Calculated properties

We ran HISS on a slab cut parallel to the (010) plane of MgCdHgS3 (~8 Å slab cut parallel to {100} of the tetragonal parent structure, with Te occupying the outermost S sites) and found that its calculated minimum vertical band gap is 1.832 eV.
When a neutral selenium vacancy (site 2 of 4) in ordered ZnS0.5Se0.5 (Cm) (32 atoms per supercell, pure elements as reference) is calculated with MS-PBEl (remark: doubtful: it includes the strain energy of another functional's geometry), the formation enthalpy is 3.34 eV.
We ran PBEsol on Mg2SnZnO4 (Pm) and found that its bulk elastic modulus is 91 GPa.
We ran r²SCAN on ordered Cs0.25K0.75HfTe2 (R3m) and found that its heat of formation is -1.03 eV per atom.
We ran r²SCAN+D4 on selenium-site arsenic in ordered Mg0.25Cd0.75Se (P-43m) (site fraction 1/16) and found that its substitutional energy is 2.57 eV.
We ran HSE06 on ordered Hf0.75Ti0.25O2 (P-43m) and found that its calculated widest gap in the density of states around EF is 5.143 eV and its calculated HOMO-LUMO gap is 5.143 eV.
When copper-site silicon in L10 AuCu (P4/mmm) (site fraction 1/16) is calculated with PBEsol, the substitutional energy is 0.23 eV.
When the (10-11) surface of AuCu2Sn4 (R-3m) (11.2 Å film) is calculated with optB88-vdW, the workfunction is 4.19 eV.
We ran optPBE-vdW on a neutral W vacancy in Ti4WAl2C3 (R3m) (40-atom cell) and found that its N(E) within ~0.4 eV of EF is 0.373 states/eV per atom.
When Cu4Hg2Sn2Te7I (P1) (dopants close together) is calculated with PBEsol, the energy of the pair relative to the two isolated defects is -0.086 eV.
We ran PBEsol on carbon-site phosphorus in tetragonal yttrium dicarbide (site fraction 1/16) and found that its substitutional energy is 0.40 eV.
When silver-site lead in Mg13Ag2 (P-1) (site fraction 1/6) is calculated with r²SCAN, the substitutional energy is 0.37 eV.
We ran PBEsol+DMFT on the (11-20) surface of CoAg3Al3 (R3m) (4.3-Å-thick slab) and found that its maximum PM-phase persistent d-shell moment is 1.183 μ_B, its largest instantaneous d-shell magnetic moment is 1.676 μ_B and its QP mass enhancement is 2.873.
When ordered Ba0.5Sr0.5RuO3 (I-42m) is calculated with PBEsol, the net spin moment is 0.32 μB per atom.
We ran BEEF-vdW on YZnSbO (P4/nmm) (remark: doubtful: the gap is so narrow that the bands may be inverted) and found that its direction-averaged hole mass mh (harmonic mean) is 0.311 m₀.
When the (110) surface of BaScAuTe3 (Cmcm) (8.3 Å film) is calculated with HSEsol, the EA is 3.14 eV.
We ran r²SCAN on gallium-site lead (site 2 of 2) in In2GeGa2Te5 (Cm) (site fraction 1/6) and found that its substitutional energy is -0.36 eV.
We ran r²SCAN on substitutional lithium in diamond-cubic germanium (doped with 6.25% lithium) and found that its ⟨d⟩ from the doped site to its 4 NNs is 2.756 angstrom and its ΔV/V (per-atom volumes) is -0.417 %.
We ran HSE06 on a neutral Rb interstitial in Rb2GeF6 (P63mc) (36-atom cell, from the pure elements) (remark: doubtful: it includes the strain energy of another functional's geometry) and found that its formation enthalpy is 2.29 eV.
When MgPd6Ag5 (Cmmm) is calculated with HSE06, the N(E) within ~0.4 eV of EF is 0.281 states/eV per atom.
When the (11-20) surface of Ru3Co2Ni (P3m1) (7.9-Å-thick slab) is calculated with LDA (remark: doubtful: it includes the strain energy of another functional's geometry), the surface energy γ is 3.55 J m⁻².
When nickel-site copper in Zr3Ni (Cmcm) (site fraction 1/6) is calculated with HSE06, the N(E) within ~0.4 eV of EF is 0.820 states/eV per atom.
When the (110) surface of ZnInSn (F-43m) (4.6-Å-thick slab) is calculated with HISS, the workfunction is 4.23 eV.
We ran r²SCAN on the (110) surface of Sr4O3F2 (C2/m) (10.2-Å-thick slab) and found that its ⟨dNN⟩ is 2.346 angstrom, its separation of the film's two opposite outermost atomic planes is 9.725 angstrom and its minimum interatomic distance is 2.166 angstrom.